First-principles data

Calculations on the (001) facet of monoclinic HfTiO4 (hafnium titanium oxide) (P2_1, no. 4) (15.1 Å film) with PBE yield an EA of 1.78 eV.